First-principles data

Q: What does GFN1-xTB (tight binding) give for a Vac_Ge⁰ center (site 2 of 15) in triclinic Ge15C [P1] (simulation box of 32 atoms)?
A: The DOS near EF (about ±0.4 eV) is 0.314 states/eV per atom.